Simulation summary

Calculations on hexagonal Gd2O3 [#164] (-3.6% biaxial strain in the (10-10) plane, other dimensions held) with DFT (PBEsol) yield a mean distance to the nearest neighbour of 2.247 Å, a shortest distance from O to its first shell of neighbours of 2.188 Å and a longest distance from O to its first shell of neighbours of 2.556 Å.
With DFT (r2SCAN), we obtain for YNiAg [Cmcm] (on the lattice of YPtAg) a mean distance to the nearest neighbour of 2.837 Å and a mean distance from the Ni site to its 9 nearest neighbours of 2.900 Å.
Calculations on AlB3N3Sb [R3m] (on the lattice of AlB3N3As) with DFT (r2SCAN) yield a mean distance to the nearest neighbour of 1.585 Å and a mean distance from the Sb site to its 3 nearest neighbours of 2.124 Å.
With DFT (r2SCAN), we obtain for CuAl2-type Ta2Ni (on the lattice of Ta2Si) a mean distance to the nearest neighbour of 2.603 Å and a mean distance from the Ni site to its 10 nearest neighbours of 2.619 Å.
With DFT (r2SCAN), we obtain for TaCoSn [#216] (on the lattice of VCoSn) a mean distance to the nearest neighbour of 2.496 Å and a mean distance from the Ta site to its 4 nearest neighbours of 2.496 Å.
Calculations on SrAg4Sb2 [#166] (+3% uniaxial strain along [11-20], other dimensions held) with DFT (r2SCAN) yield a mean distance to the nearest neighbour of 2.907 Å, a shortest distance from Sr to its first shell of neighbours of 3.393 Å and a longest distance from Sr to its first shell of neighbours of 3.824 Å.
Calculations on ordered In0.5Sc0.25Ga0.25N [#160] (on the lattice of Y2ScGaN4) with DFT (PBEsol) yield a mean distance to the nearest neighbour of 2.289 Å and a mean distance from the In site to its 6 nearest neighbours of 2.356 Å.
With DFT (r2SCAN), we obtain for WPt [#51] (on the lattice of TaPt) a mean distance to the nearest neighbour of 2.787 Å and a mean distance from the W site to its 12 nearest neighbours of 2.840 Å.
With DFT (r2SCAN), we obtain for Mo2Ru2CoIrSi6 [#42] (+2.4% shear strain between [010] and [001]) a mean distance to the nearest neighbour of 2.384 Å, a shortest distance from Ir to its first shell of neighbours of 2.467 Å and a longest distance from Ir to its first shell of neighbours of 2.526 Å.
With DFT (r2SCAN), we obtain for Au2MnGeS4 [I-4] (on the lattice of Ag2MnGeS4) a mean distance to the nearest neighbour of 2.347 Å and a mean distance from the Au site to its 4 nearest neighbours of 2.532 Å.
With DFT (r2SCAN), we obtain for LiGaS2 [#122] (on the lattice of LiAlS2) a mean distance to the nearest neighbour of 2.314 Å and a mean distance from the Ga site to its 4 nearest neighbours of 2.279 Å.
With hybrid DFT (HSE06), we obtain for MgGa2TiO6 [#146] (on the lattice of MgAl2TiO6) a mean distance to the nearest neighbour of 1.876 Å and a mean distance from the Ga site to its 6 nearest neighbours of 1.962 Å.
With DFT (r2SCAN), we obtain for ZrSi2 [#63] (+3% uniaxial strain along [100], other dimensions held) a mean distance to the nearest neighbour of 2.600 Å, a shortest distance from Si to its first shell of neighbours of 2.402 Å and a longest distance from Si to its first shell of neighbours of 3.021 Å.
With DFT (PBEsol), we obtain for YGaSe2 [#6] (on the lattice of LaGaSe2) a mean distance to the nearest neighbour of 2.684 Å and a mean distance from the Y site to its 9 nearest neighbours of 3.077 Å.
Calculations on TaMo3 [#71] (+1.5% shear strain between [010] and [001]) with DFT (r2SCAN) yield a mean distance to the nearest neighbour of 2.737 Å, a shortest distance from Ta to its first shell of neighbours of 2.757 Å and a longest distance from Ta to its first shell of neighbours of 2.787 Å.
Calculations on Ti3Ru [Immm] (on the lattice of Zr3Ru) with DFT (r2SCAN) yield a mean distance to the nearest neighbour of 2.748 Å and a mean distance from the Ti site to its first shell of neighbours of 3.133 Å.
With DFT (r2SCAN), we obtain for In2GeS [#166] (on the lattice of In2SiS) a mean distance to the nearest neighbour of 2.789 Å and a mean distance from the Ge site to its 6 nearest neighbours of 2.782 Å.
With r2SCAN+D3(BJ), we obtain for Ti3S3Se2Te [#146] (+3.6% uniaxial strain along [0001], other dimensions held) a mean distance to the nearest neighbour of 2.477 Å, a shortest distance from Ti to its first shell of neighbours of 2.396 Å and a longest distance from Ti to its first shell of neighbours of 2.779 Å.
With DFT (r2SCAN), we obtain for Sr2AuAs [#160] a mean distance to the nearest neighbour of 3.139 Å, a lattice constant a of 4.526 Å, a lattice constant c of 22.47 Å and a mean distance from the Sr site to its 6 nearest neighbours of 3.222 Å.
Calculations on FeNiP [P-62m] (+5.4% shear strain between [11-20] and [0001]) with DFT (r2SCAN) yield a mean distance to the nearest neighbour of 2.251 Å, a shortest distance from Ni to its first shell of neighbours of 2.192 Å and a longest distance from Ni to its first shell of neighbours of 2.326 Å.
With DFT (r2SCAN), we obtain for Hf2MnFeRu4 [I4/mmm] (on the lattice of Ta2MnFeRu4) a mean distance to the nearest neighbour of 2.668 Å and a mean distance from the Hf site to its 8 nearest neighbours of 2.668 Å.
Calculations on Zr3BN [#148] (on the lattice of Zr3CN) with DFT (r2SCAN) yield a mean distance to the nearest neighbour of 2.264 Å and a mean distance from the B site to its 6 nearest neighbours of 2.354 Å.
Calculations on In2Al2N3As [C2] (on the lattice of In2Al2N3P) with DFT (r2SCAN) yield a mean distance to the nearest neighbour of 2.022 Å and a mean distance from the As site to its 4 nearest neighbours of 2.407 Å.
Calculations on AuGaS2 [#122] with hybrid DFT (HSE06) (remark: doubtful: two programs disagree under PBEsol) yield a mean distance to the nearest neighbour of 2.352 Å and a lattice constant c of 10.65 Å.
Calculations on Ca3PBrI2 [#6] (on the lattice of Cd3PBrI2) with DFT (r2SCAN) yield a mean distance to the nearest neighbour of 2.746 Å and a mean distance from the Ca site to its first shell of neighbours of 2.807 Å.
With DFT (r2SCAN), we obtain for WRuAl2 [#139] (on the lattice of WRuNi2) a mean distance to the nearest neighbour of 2.573 Å and a mean distance from the Al site to its 12 nearest neighbours of 2.605 Å.
With DFT (r2SCAN), we obtain for W (+1% uniaxial strain along [111], other dimensions held) a mean distance to the nearest neighbour of 2.747 Å, a shortest distance from W to its first shell of neighbours of 2.747 Å and a longest distance from W to its first shell of neighbours of 2.771 Å.
With DFT (r2SCAN), we obtain for LaCuGa6 [#123] (on the lattice of LaAgGa6) a mean distance to the nearest neighbour of 2.654 Å and a mean distance from the Cu site to its 8 nearest neighbours of 2.610 Å.
Calculations on PbPtO4 [#109] (on the lattice of SnPtO4) with hybrid DFT (HSE06) yield a mean distance to the nearest neighbour of 1.964 Å and a mean distance from the Pb site to its 6 nearest neighbours of 2.078 Å.
Calculations on ZnTe (+1.5% shear strain between [110] and [001]) with DFT (r2SCAN) yield a mean distance to the nearest neighbour of 2.640 Å, a shortest distance from Te to its first shell of neighbours of 2.640 Å and a longest distance from Te to its first shell of neighbours of 2.653 Å.
With DFT (PBEsol), we obtain for CsAgPdO2 [#12] (on the lattice of CsKPdO2) a mean distance to the nearest neighbour of 2.288 Å.
Calculations on CaPbO3 [#148] (on the lattice of CaSnO3) with DFT (r2SCAN) yield a mean distance to the nearest neighbour of 2.126 Å and a mean distance from the Pb site to its 6 nearest neighbours of 2.156 Å.